First-principles data

Within DFT (r2SCAN), the (10-10) surface of PbSnSSe (R-3m) (6.0 Å film) is found to have a conduction band minimum below the vacuum level of 4.04 eV.
The (110) face of MgZrNi<sub>2</sub>Bi<sub>2</sub> (I-42d, no. 122) (4.4 Å film) was studied in vdW-DF3-opt2, where its conduction band minimum below the vacuum level equals 3.93 eV.
Within optB86b-vdW, a neutral Se vacancy (site 1 of 2) in a sheet of HBiSe2O6 (30-atom cell) (remark: doubtful) is found to have a conduction band minimum below the vacuum level of 4.54 eV.
The (110) face of Pb<sub>2</sub>SSe (I4<sub>1</sub>/amd, no. 141) (8.5 Å film) was studied in DFT (PBEsol), where its conduction band minimum below the vacuum level equals 3.54 eV.
The (0001) face of SnGe (P6<sub>3</sub>/mmc, no. 194) (7.1 Å film, hydrogen-capped) was studied in r2SCAN+D3(BJ), where its conduction band minimum below the vacuum level equals 4.26 eV.
Within hybrid DFT (HSE06), a neutral vacancy on the Sn sublattice (VSn) in a sheet of Cu<sub>2</sub>SnCl<sub>6</sub> (36-atom cell) is found to have a conduction band minimum below the vacuum level of 5.94 eV.
The (110) surface of Cs2InCrI6 (Fm-3m) (12.5 Å film) was studied in DFT (r2SCAN) (remark: not the ground state), where its conduction band minimum below the vacuum level equals 5.23 eV.
The (11-20) face of SrPbSe<sub>2</sub> (R-3m, no. 166) (8.7 Å film) was studied in hybrid DFT (HSE06), where its conduction band minimum below the vacuum level equals 2.25 eV.
Within DFT (PBEsol), a (010)-oriented film of Mg<sub>5</sub>CdS<sub>6</sub> (about 11 Å thick ({110} on the underlying cubic axes)) is found to have a conduction band minimum below the vacuum level of 3.50 eV.
Within HSE12, a neutral vacancy on the Au sublattice (VAu) in a sheet of AuInTe<sub>2</sub> (32-atom cell) is found to have a conduction band minimum below the vacuum level of 4.47 eV.
Within revTPSS, the (110) surface of NaSrAs (F-43m) (12.6 Å film) is found to have a conduction band minimum below the vacuum level of 2.58 eV.
The (100) face of BaS<sub>3</sub> (Aea2, no. 41) (13.7 Å film) was studied in DFT (r2SCAN), where its conduction band minimum below the vacuum level equals 3.03 eV.
The (010) face of ScBi<sub>2</sub>AlO<sub>6</sub> (P2<sub>1</sub>/c, no. 14) (5.6 Å film) was studied in DFT (PBEsol), where its conduction band minimum below the vacuum level equals 3.10 eV.
Within DFT (r2SCAN), the (001) face of PbVO<sub>3</sub>Cl (Pnma, no. 62) (3.6 Å film) is found to have a conduction band minimum below the vacuum level of 4.83 eV.
Within r2SCAN+D3(BJ), a sheet of In3Ga3S2Te4 (Cm) (3 layers) is found to have a conduction band minimum below the vacuum level of 4.07 eV.
The (010) face of Pb<sub>3</sub>SeTe<sub>2</sub> (C2/c, no. 15) (13.4 Å film) was studied in DFT (LDA), where its conduction band minimum below the vacuum level equals 4.13 eV.
Within HISS, the (010) face of AgBi<sub>2</sub>Se<sub>3</sub>Cl (P2<sub>1</sub>/m, no. 11) (8.2 Å film) is found to have a conduction band minimum below the vacuum level of 4.16 eV.
Within r2SCAN+D3(BJ), a 2D form of ZrGeSeTe<sub>3</sub> (Cmc2<sub>1</sub>, no. 36) (1 layer) is found to have a conduction band minimum below the vacuum level of 3.87 eV.
The (100) face of MnBiS<sub>2</sub>Br (C2/m, no. 12) (6.2 Å film) was studied in hybrid DFT (HSE06) (remark: not the ground state), where its conduction band minimum below the vacuum level equals 3.78 eV.
A neutral vacancy on the I sublattice (VI) (next to 3 Sr) in a sheet of Sr<sub>2</sub>CaI<sub>6</sub> (45-atom cell) was studied in HISS (remark: doubtful), where its conduction band minimum below the vacuum level equals 2.76 eV.
A substitutional Se impurity at the I site (SeI) in a sheet of CaI<sub>2</sub> (1 in 24) was studied in HISS (remark: doubtful), where its conduction band minimum below the vacuum level equals 5.39 eV.
The (010) face of YMoN<sub>3</sub> (Ama2, no. 40) (14.4 Å film) was studied in r2SCAN+SOC, where its conduction band minimum below the vacuum level equals 3.38 eV.
The (100) face of LuCoO<sub>3</sub> perovskite (Pnma, no. 62) (10.8 Å film) was studied in hybrid DFT (HSE06), where its conduction band minimum below the vacuum level equals 4.10 eV.
A sheet of YClBr2 (C2/m) (2 layers) was studied in optPBE-vdW, where its conduction band minimum below the vacuum level equals 3.64 eV.
Within HSE12s+SOC, a 2D form of TaWReS<sub>6</sub> (Cm, no. 8) (1 layer) is found to have a conduction band minimum below the vacuum level of 4.44 eV.
Within vdW-DF3-opt2, the (100) face of RbLiBr<sub>2</sub> (Immm, no. 71) (10.7 Å film) is found to have a conduction band minimum below the vacuum level of 2.36 eV.
Within DFT (r2SCAN), the (11-20) face of NaGdSe<sub>2</sub> (R-3m, no. 166) (8.3 Å film) is found to have a conduction band minimum below the vacuum level of 2.80 eV.
Within TASK, the (100) face of Na<sub>2</sub>AgAsS<sub>4</sub> (I-4, no. 82) (3.5 Å film) is found to have a conduction band minimum below the vacuum level of 3.18 eV.
The (110) surface of Ra2TlTaO6 (Fm-3m) (6.0 Å film) was studied in HSE12s, where its conduction band minimum below the vacuum level equals 4.45 eV.
Within DFT (PBEsol), the (101) face of MgIn<sub>2</sub>Se<sub>4</sub> (I-42m, no. 121) (20.7 Å film) is found to have a conduction band minimum below the vacuum level of 4.95 eV.
Within rVV10, a 2D form of InGaSe<sub>3</sub> (P2<sub>1</sub>/m, no. 11) (4 layers) is found to have a conduction band minimum below the vacuum level of 5.06 eV.
The (11-20) face of KScO<sub>2</sub> (P6<sub>3</sub>/mmc, no. 194) (8.0 Å film) was studied in DFT (LDA), where its conduction band minimum below the vacuum level equals 1.20 eV.